Computed values

Task: estimate the hybrid DFT (HSE06) result for an O dangling bond (single Si back-bond) near SiO<sub>2</sub> on Si(111), model no. 2 (0.7 Å into the amorphous SiO2 from interface 2) (remark: one site in one model; this method missed its lab check).
Answer: 0/-1 trap level above the silicon valence band edge 0.25 eV, E<sub>C</sub> − E<sub>t</sub> (0/-1, Si) 0.87 eV, (0/-1) charge transition level above the VBM of amorphous SiO<sub>2</sub> 3.86 eV and trap depth below the conduction band of amorphous SiO<sub>2</sub>, 0/-1 transition 3.61 eV